Simulation summary

calcite-type ScBO$_{3}$ by r²SCAN -> highest Γ-point phonon frequency of the simulation cell 1235 cm-1
KMnSbI6 (space group P312), (11-20) surface, 7.6 Å film by HSE -> mean NN distance 2.822 Å, slab thickness between the outermost nuclei 6.866 Å, shortest interatomic contact 2.638 Å
PdNi$_{3}$ (space group #166) by PET-OMat-S (machine-learned potential) -> ΔE$_{f}$ 0.1 eV per atom
SrRh$_{2}$SiAs (space group #107), (100) face, film thickness 4.1 Å by r²SCAN -> work function φ 3.9 eV
Pt5Al (space group P4/mmm), (110) surface, 3.9 Å film by PET-OMat-S (machine-learned potential) -> surface energy 1.7 J/m2
Sn$_{2}$PtSe$_{6}$ (space group #12) by vdW-DF-cx (remark: doubtful: it includes the strain energy of another functional's geometry) -> ΔE$_{f}$ -0.4 eV per atom
V$_{4}$C$_{2}$Si (space group #63), neutral vanadium monovacancy (v$_{V}$) (3-fold site), supercell size: 42 atoms by r²SCAN -> density of electronic states g(E) within roughly 0.4 eV on either side of the Fermi level 0.554 states/eV per atom
Ti$_{6}$N$_{5}$ (space group #12) by r2SCAN+D3(BJ)-ATM -> ΔE$_{f}$ -1.9 eV per atom
SiGeO$_{4}$ (space group #65), neutral oxygen monovacancy (V$_{O}$) (next to 2 Ge and 1 Si), supercell size: 24 atoms by HSEsol -> calculated widest gap in the density of states around E$_{F}$ 3.418 eV, calculated E$_{LUMO}$ − E$_{HOMO}$ 3.418 eV
TiRuSi (space group #62) by r2SCAN+D3(BJ)-ATM -> density of electronic states g(E) within roughly 0.4 eV on either side of the Fermi level 0.442 states/eV per atom
ScInGa2N4 (space group C2/m), Cd substituting for Ga, 1 in 8 by r2SCAN+rVV10 -> substitution energy 2.8 eV
V2CGe (space group R3m) by r²SCAN -> density of electronic states g(E) within roughly 0.4 eV on either side of the Fermi level 0.631 states/eV per atom